First-principles data

| formula | space group | case | method | energy relative to the unstrained cell [meV/atom] | shear stress [GPa] |
|---|---|---|---|---|---|
| cinnabar (HgS) | P3221 | +2.25% shear strain between [0001] and [1-100] | DFT-LDA | 0.820 | 0.530 |